DFT results

Chlorine incorporated on the phosphorus sublattice (ClP) in InP (indium monophosphide) (neutral, Cl relaxed off the site, like an interstitial beside a vacancy) was studied in PBEsol (partly with r2SCAN force constants) + T-matrix and Boltzmann transport (remark: the same calculation in r2SCAN missed its lab check; rough, as an atom is too loosely held to be harmonic), where its defect density required to reduce the lattice thermal conductivity by 10% at 300 K equals 6.4e+17 per cm³ and its defect density required to reduce the lattice thermal conductivity by 50% at 300 K equals 1.3e+19 per cm³.